Simulation summary

the reaction NH2NH* → NH2N* + H* on Mo(110) / optB88-vdW//rev-vdW-DF2 (remark: not checked against measurements) / reaction energy (each species adsorbed separately) -0.62 eV
bare Ru(0001), reaction HfCp(NMe2)3 → C11H22HfN3* + H* (by C-H scission; HfCp(NMe2)3 = (cyclopentadienyl)tris(dimethylamido)hafnium) at a full inhibitor layer of trimethoxy(propyl)silane (bound by Si(nPr)(OMe)3 → SiC6H15O3* + ½ H2; 1.9 per nm²), 1.57 nm² cell / optB88-vdW//r²SCAN+rVV10 (remark: not checked against measurements; the inhibitors move aside, over an unknown barrier) / reaction energy (from the separated reactants to the adsorbed products) 0.51 eV
otherwise H-saturated Si(001)(2×1), reaction BH2* + H* → BH* + H2(g) (elimination from an adsorbed fragment; the group's H leaves with the other site's H) at neighbouring atoms of two dimers in one row (Ge-BH2 and Ge-H), 2.36 nm² surface cell / RPBE//r²SCAN+rVV10 (remark: not checked against measurements; the surface rearranged as it relaxed) / reaction energy (to the separated products, at the best site found) 0.53 eV
the reaction AlCl3* + CuI* → AlCl3I* + Cu* on Al-terminated θ-CuAl2(001) / r²SCAN+rVV10//rev-vdW-DF2 (remark: this method puts whole depositions too far uphill; the surface itself rearranges) / reaction energy (each species adsorbed separately) 0.24 eV
bare W(110), reaction CHO2* → CHO* + O* at a full inhibitor layer of HCOOH (bound by HCOOH → CHO2* + ½ H2; 7.4 per nm²), 1.48 nm² cell / r²SCAN+rVV10 (remark: this method missed its lab check on layers' densities and losses; the products may lie far above their lowest places) / reaction energy (to the adsorbed products) 1.64 eV
loss of one H atom from adsorbed CHC(CF3)O to the Ir(111) surface, leaving CC(CF3)O* and H* / rev-vdW-DF2 (remark: not checked against measurements) / reaction energy (each species adsorbed separately) 0.11 eV
the reaction Al(CH3)3* + TiCl4* → Al(CH3)3Cl* + TiCl3* on Al-terminated γ-TiAl(110) / RPBE//rev-vdW-DF2 (remark: this method puts whole depositions too far uphill; may include the slab's own magnetism) / reaction energy (each species adsorbed separately) 0.26 eV
amorphous Al2O3 with 7.2 OH per nm², reaction [C5H7O2]* + Mo(PhEt)2 → [C5H7O2]Mo(PhEt)* + PhEt (Mo(PhEt)2 = bis(ethylbenzene)molybdenum) at a full inhibitor layer of acetylacetone (enol) (bound by Hacac + OH* → C5H7O2* + H2O; 3.6 per nm²), 1.11 nm² cell / HSE06-D3(BJ)//r²SCAN+rVV10 (remark: not checked against measurements; one patch of a glass that a learned potential made; the slab has a lower form) / reaction energy (from the separated reactants to the separated products) 1.59 eV
conversion of Si2H6* + Cl* into SiH3SiH2* + HCl* on the Si-terminated PtSi(011) slab (bulk cell with b < a < c) / RPBE//rev-vdW-DF2 (remark: not checked against measurements) / reaction energy (each species adsorbed separately) 0.57 eV
OH-terminated amorphous HfO2 (6.7 OH nm⁻²), reaction O-H* + Hf(NMe2)4 → O-Hf(NMe2)3* + HNMe2 (Hf(NMe2)4 = tetrakis(dimethylamido)hafnium) at a full inhibitor layer of ethanethiol (bound by EtSH + OH* → C2H5S* + H2O; 3.3 per nm²), 1.19 nm² supercell / HSE06-D3(BJ)//r²SCAN+rVV10 (remark: not checked against measurements; one patch of a glass that a learned potential made) / reaction energy (from the separated reactants to the adsorbed products) -0.93 eV / reaction energy (from the separated reactants to the separated products) -1.27 eV
F atom transfer from adsorbed SiCl3F to the Si-terminated CoSi2(111) surface, leaving SiCl3* / rev-vdW-DF2 (remark: not checked against measurements) / reaction energy (each species adsorbed separately) -0.55 eV
Pt(111) with a terrace Cl coverage of 0.9 nm⁻², etch step *Pt + *Cl → PtCl(g) (the Pt is an adatom, and takes Cl from the terrace), 1.07 nm² surface cell / RPBE//r²SCAN+rVV10 (remark: not checked against measurements; its electronic state is in doubt; the open-shell product is less sure) / reaction energy (to the separated products) 2.36 eV / desorption energy of the gaseous product 2.94 eV / desorption energy of the gaseous product (from its lowest adsorbed form found) 3.48 eV